At the PET-OMat-S (machine-learned potential) level, L12 Co3Pt (-1.6% equibiaxial strain in (110)) shows a mean atomic volume of 11.3 Å3/atom.